PtGaAgZn intermetallic [P4mm] by WC → density of states within about 0.2 eV of the Fermi level 0.337 states/eV per atom